Simulation summary

According to DFT-r2SCAN, NbTlO3 (Pm-3m) has an effective hole mass mh* along the direction of largest mass of 0.51 m_e, a separation ΔE between the top valence band and the next lower band at the hole band edge of 2.44 eV, a minimum energy separation to the next conduction band for states near the CBM of 0.00 eV, a minimum splitting between the top two valence bands near the VBM of 2.34 eV, an absolute CBM offset between spin channels of 0.00 eV and a splitting between the spin-up and spin-down valence band maxima of 0.00 eV. According to r²SCAN+rVV10, Ba2PI (R-3m) has an effective hole mass mh* along the direction of largest mass of 11.2 m_e, a separation ΔE between the top valence band and the next lower band at the hole band edge of 0.04 eV, a minimum energy separation to the next conduction band for states near the CBM of 1.86 eV, a minimum splitting between the top two valence bands near the VBM of 0.00 eV and a limited electron DOS mass of 1.12 m_e. According to r²SCAN+rVV10, CaRbI3 (Pnma) has an effective hole mass mh* along the direction of largest mass of 4.18 m_e, a separation ΔE between the top valence band and the next lower band at the hole band edge of 0.08 eV, a minimum energy separation to the next conduction band for states near the CBM of 0.00 eV, a minimum splitting between the top two valence bands near the VBM of 0.00 eV, an absolute CBM offset between spin channels of 0.00 eV and a splitting between the spin-up and spin-down valence band maxima of 0.00 eV. According to DFT-r2SCAN, LiZn2BO4 (I-42m) has an effective hole mass mh* along the direction of largest mass of 3.15 m_e, a separation ΔE between the top valence band and the next lower band at the hole band edge of 0.14 eV, a minimum energy separation to the next conduction band for states near the CBM of 3.20 eV, a minimum splitting between the top two valence bands near the VBM of 0.05 eV, an absolute CBM offset between spin channels of 0.00 eV and a splitting between the spin-up and spin-down valence band maxima of 0.00 eV. According to DFT-r2SCAN, SbSBr (Pnma) has an effective hole mass mh* along the direction of largest mass of 1.57 m_e, a m*_DOS,h of 1.50 m_e, a separation ΔE between the top valence band and the next lower band at the hole band edge of 0.34 eV and a minimum splitting between the top two valence bands near the VBM of 0.20 eV. According to DFT-r2SCAN, Mn2SrSb2 (P-3m1) has an effective hole mass mh* along the direction of largest mass of 1.40 m_e, a separation ΔE between the top valence band and the next lower band at the hole band edge of 0.00 eV, a minimum energy separation to the next conduction band for states near the CBM of 0.75 eV and a minimum splitting between the top two valence bands near the VBM of 0.00 eV. At the DFT-r2SCAN level, Sn2K2O3 (R-3m) shows an effective hole mass mh* along the direction of largest mass of 19.06 m_e, a m*_DOS,h of 16.42 m_e, a separation ΔE between the top valence band and the next lower band at the hole band edge of 0.58 eV and a minimum splitting between the top two valence bands near the VBM of 0.43 eV. According to r²SCAN+rVV10, ZrCu4Te4 (P-43m) has an effective hole mass mh* along the direction of largest mass of 1.21 m_e, a separation ΔE between the top valence band and the next lower band at the hole band edge of 0.09 eV, a minimum energy separation to the next conduction band for states near the CBM of 0.23 eV, a minimum splitting between the top two valence bands near the VBM of 0.00 eV and an electron Fermi surface complexity factor of 5.0. According to DFT-r2SCAN, CuLaS2 (P21/c) has an effective hole mass mh* along the direction of largest mass of 2.09 m_e, a separation ΔE between the top valence band and the next lower band at the hole band edge of 0.18 eV, a minimum energy separation to the next conduction band for states near the CBM of 0.56 eV, a minimum splitting between the top two valence bands near the VBM of 0.09 eV and a hole Fermi surface complexity factor of 1.5. At the r²SCAN+rVV10 level, PbBaS2 (P4/mmm) shows an effective hole mass mh* along the direction of largest mass of 0.27 m_e, a separation ΔE between the top valence band and the next lower band at the hole band edge of 1.07 eV, a minimum energy separation to the next conduction band for states near the CBM of 0.40 eV, a minimum splitting between the top two valence bands near the VBM of 0.97 eV, an absolute CBM offset between spin channels of 0.00 eV and a splitting between the spin-up and spin-down valence band maxima of 0.00 eV. According to DFT-r2SCAN, CuLaSe2 (P21/c) has an effective hole mass mh* along the direction of largest mass of 1.70 m_e, a separation ΔE between the top valence band and the next lower band at the hole band edge of 0.15 eV, a minimum energy separation to the next conduction band for states near the CBM of 0.72 eV and a minimum splitting between the top two valence bands near the VBM of 0.06 eV. At the a calculation of effective masses (r²SCAN on HSE06's structure, without spin-orbit coupling) level, Al2Mg2Se5 (P-3m1) (remark: or more) shows an effective hole mass mh* along the direction of largest mass of 50 m_e. At the DFT-r2SCAN level, AgNa2SbS3 (Cm) shows an effective hole mass mh* along the direction of largest mass of 11.36 m_e, a separation ΔE between the top valence band and the next lower band at the hole band edge of 0.81 eV, a minimum energy separation to the next conduction band for states near the CBM of 0.44 eV, a minimum splitting between the top two valence bands near the VBM of 0.55 eV, an absolute CBM offset between spin channels of 0.00 eV and a splitting between the spin-up and spin-down valence band maxima of 0.00 eV. According to r²SCAN+rVV10, Ba3B2O6 (R-3c) has an effective hole mass mh* along the direction of largest mass of 16.81 m_e, a separation ΔE between the top valence band and the next lower band at the hole band edge of 0.02 eV, a minimum energy separation to the next conduction band for states near the CBM of 0.03 eV, a minimum splitting between the top two valence bands near the VBM of 0.00 eV, an absolute CBM offset between spin channels of 0.00 eV and a splitting between the spin-up and spin-down valence band maxima of 0.00 eV. According to r²SCAN+rVV10, MnSbO4 (Cmmm) has an effective hole mass mh* along the direction of largest mass of 7.85 m_e, a separation ΔE between the top valence band and the next lower band at the hole band edge of 1.18 eV, a minimum energy separation to the next conduction band for states near the CBM of 0.83 eV and a minimum splitting between the top two valence bands near the VBM of 0.96 eV. According to r²SCAN+rVV10, InTeCl (Pnnm) has an effective hole mass mh* along the direction of largest mass of 1.41 m_e, a separation ΔE between the top valence band and the next lower band at the hole band edge of 0.03 eV, a minimum energy separation to the next conduction band for states near the CBM of 0.36 eV, a minimum splitting between the top two valence bands near the VBM of 0.00 eV, an absolute CBM offset between spin channels of 0.00 eV and a splitting between the spin-up and spin-down valence band maxima of 0.00 eV.